First-principles data

Br₂CoS₂V, 2D form, +1.5% biaxial strain in its plane by PET-OMat-S (machine-learned potential) => energy relative to the unstrained cell 2.915 meV/atom, mean in-plane stress, positive in tension 1.160 N/m
cubic antiperovskite Ca₃NSb, +1% uniaxial strain along [110] by PW91 => energy relative to the unstrained cell 0.739 meV/atom, uniaxial stress, positive in tension 1.135 GPa
Al₃AsP₂ in P3m1, #156, +2.25% biaxial strain in the (10-10) plane, other dimensions held by PBEsol => energy relative to the unstrained cell 12.39 meV/atom, mean in-plane stress, positive in tension 4.031 GPa
Cd₆S₃Se₂Te in Cm, #8, +1% biaxial strain in the (001) plane by Stillinger-Weber (force field) => energy relative to the unstrained cell 1.749 meV/atom, mean in-plane stress, positive in tension 1.022 GPa
MgO₂Zn in P4̄m2, #115, +1% biaxial strain in the (001) plane, other dimensions held by PBE => energy relative to the unstrained cell 1.792 meV/atom, mean in-plane stress, positive in tension 2.522 GPa
rhombohedral Bi2Se3 in R-3m, +3% biaxial strain in the (0001) plane by PBE+D3(BJ) => energy relative to the unstrained cell 12.26 meV/atom, mean in-plane stress, positive in tension 2.268 GPa
Br₃ClCs₄ in Cmmm, #65, -1% biaxial strain in the (001) plane by PBE => energy relative to the unstrained cell 0.860 meV/atom, mean in-plane stress, positive in tension -0.324 GPa
HfN₈Ti₇ in P2/m, #10, -1.5% biaxial strain in the (100) plane, other dimensions held by PET-OMAD-S (machine-learned potential) => energy relative to the unstrained cell 9.300 meV/atom, mean in-plane stress, positive in tension -10.78 GPa
Br₆FeRu, 2D form, +1.6% biaxial strain in its plane by PET-OMat-S (machine-learned potential) => energy relative to the unstrained cell 0.099 meV/atom, mean in-plane stress, positive in tension -0.104 N/m
HfO2 in Pbca, +2.4% biaxial strain in the (001) plane by SevenNet-0 (machine-learned potential) => energy relative to the unstrained cell 16.12 meV/atom, mean in-plane stress, positive in tension 9.046 GPa
Hg₃InNa₈Pb₄ in P6̄m2, #187, +1.5% biaxial strain in the (0001) plane by PET-MAD-S 1.6 (machine-learned potential) => energy relative to the unstrained cell 2.455 meV/atom, mean in-plane stress, positive in tension 0.876 GPa
Ga₂InP₃ in P3m1, #156, -1% uniaxial strain along [0001] by PBE+D3 => energy relative to the unstrained cell 1.187 meV/atom, uniaxial stress, positive in tension -1.370 GPa